Task: estimate the PET-OMat-S (machine-learned potential) result for a neutral germanium-site vacancy in ordered WGe0.5Si1.5 (Amm2, no. 38) (36-atom cell, chemical potentials of the pure elements).
Answer: formation enthalpy 1.32 eV

Q: What does r2SCAN+SOC give for neutral hydrogen in an interstitial position in niobium (Im-3m, no. 229) (32-atom cell, chemical potentials of the pure elements) (remark: doubtful: it includes the strain energy of another functional's geometry)?
A: The formation enthalpy is -0.51 eV.

Task: estimate the PET-OMat-S (machine-learned potential) result for a neutral native europium interstitial in filled skutterudite EuRu4P12 (34-atom cell, chemical potentials of the pure elements).
Answer: formation enthalpy 3.56 eV

Q: What does MACE-MPA-0 (machine-learned potential) give for a neutral H vacancy in a sheet of GeH (36-atom cell, Ge-rich)?
A: The formation enthalpy is 0.63 eV.

Q: What does PBEsol give for a neutral aluminum-site vacancy in ordered Nb3Al0.5In0.5 (Pm-3, no. 200) (32-atom cell, chemical potentials of the pure elements)?
A: The formation enthalpy is 4.24 eV.

Task: estimate the r2SCAN result for a neutral native carbon interstitial in Si5C3 (P-43m, no. 215) (supercell of 32 atoms, under carbon-rich conditions) (remark: doubtful).
Answer: formation enthalpy 1.63 eV

Task: estimate the MS2 result for neutral nitrogen in an interstitial position in SrCu2As2 (strontium copper arsenide) (I4/mmm, no. 139) (25-atom cell, chemical potentials of the pure elements) (remark: doubtful: it includes the strain energy of another functional's geometry).
Answer: formation enthalpy 2.53 eV

Task: estimate the PBE result for a neutral Al vacancy (next to 8 Al and 4 Nb) in NbMoAl6 (P4/mmm) (32-atom cell, from the pure elements).
Answer: formation enthalpy 1.13 eV

Q: What does PET-OMat-S (machine-learned potential) give for a neutral phosphorus-on-gallium antisite (next to 1 As and 3 P) in ordered In0.4Ga0.6P0.4As0.6 (Cm, no. 8) (30-atom cell, chemical potentials of the pure elements)?
A: The formation enthalpy is 2.29 eV.

Q: What does PBEsol give for a neutral ruthenium-site vacancy (site 2 of 2) in Ru2Si (ruthenium silicide) (Pnma, no. 62) (supercell of 24 atoms, under ruthenium-rich conditions)?
A: The formation enthalpy is 1.86 eV.

Q: What does SevenNet-l3i5 (machine-learned potential) give for a neutral carbon-site vacancy (next to 4 Si) in GeSi3C3Sn (P3m1, no. 156) (32-atom cell, chemical potentials of the pure elements)?
A: The formation enthalpy is -0.23 eV.

Task: estimate the PBE+D3(BJ) result for a neutral selenium-site vacancy in TiSnS3Se (P3m1, no. 156) (24-atom cell, chemical potentials of the pure elements).
Answer: formation enthalpy 2.35 eV